- amorphous Hf0.5Zr0.5O2 on amorphous SiO2, Hf atom (bonded to 6 O at 1.98 to 2.17 Å; 4.1 Å from the defect's centre; 3.3 Å into the amorphous Hf0.5Zr0.5O2 from the interface) at interstitial H (charge +2; spin moment 1 μB; 5.0 Å into the amorphous Hf0.5Zr0.5O2 from the interface) in a stack: r2SCAN ΔSCF on HSE06 geometries (remark: atoms' shifts narrowly missed their lab check; one small model of the interface; the mean of any spin-split line; the frozen core made Hf's shifts 21% too large in test molecules) change in the same atom's Hf 4f binding energy on introducing the defect 0.23 eV